| formula | space group | theory | surface energy γ [J/m²] |
|---|---|---|---|
| NaLa$_2$TaO$_6$(011) surface | P2$_1$/c | r²SCAN | 0.97 |